Computed values

crystal, case, functional, Br–H distance (bond broken in the reaction) [Å], Br-H MBO (bond broken on reaction), Ir–Br distance (bond formed in the reaction) [Å], Ir-Br Mayer bond order (bond formed by the reaction), Ir–H distance (bond formed in the reaction) [Å], Ir-H Mayer bond order (bond formed by the reaction)
reactant complex of the gas-phase oxidative addition Ir(EtCp) + HBr → IrH(EtCp)Br, triplet electronic state, ωB97X-D3(BJ), 1.43, 0.93, 2.45, 0.57, 3.17, 0.00